First-principles data

RPBE//rev-vdW-DF2 predicts that RhCl3(ads) → RhCl2(ads) + Cl(ads) on Rh(111) at an Al precoverage of 11.9 nm⁻² (A = 1.01 nm²) (remark: the search may have missed a lower arrangement of the layer; no saddle, as the path falls straight to the products; a reactant or product has no intact minimum) has a highest energy on the proposed pathway, relative to the vapour-phase reactant of -1.79 eV.